Simulation summary

Within LDA on r2SCAN+rVV10 geometries, a free-standing (-101) film of 8 cation layers cut from monoclinic (P21/c) HfO2 (with 3 NH3 taken up on each face per 35 Å² cell) (remark: not checked against measurements) is found to have a surface energy per unit area (mean of both faces, relative to the crystal and free NH3 at 0 K) of 0.0 J/m^2 and an E − E_ref (ref.: bulk monoclinic P21/c with isolated NH3 at 0 K) of 2.2 meV per cation. an unsupported orthorhombic TiO2(001) film (α-PbO2 type, Pbcn, 6 cation layers) (2 HF adsorbed per side per 50 Å², (2×1) surface unit cell, indices of the 4.5 × 5.5 × 4.9 Å bulk cell) was studied in PBEsol on r2SCAN+rVV10 geometries (remark: not checked against measurements), where its surface energy per unit area (mean of both faces, relative to the crystal and free HF at 0 K) equals 0.1 J/m^2 and its energy of adsorption on the initially bare film, per HF (negative when energetically favoured) equals -1.721 eV. Within HSE06 on r2SCAN+rVV10 geometries, a free-standing (100) film of 4 cation layers cut from antipolar orthorhombic (Pbca) ZrO2 (indexed on a 10.1 × 5.3 × 5.1 Å cell, bare) (remark: not checked against measurements; it may have no barrier to the lower form; only metastable) is found to have a surface energy per unit area (mean of both faces) of 1.7 J/m^2, a ΔE_tot w.r.t. the bulk P21/c phase of 783.5 meV per cation and a vacuum-level difference ΔE_vac between the two sides (absolute value) of 0.00 eV.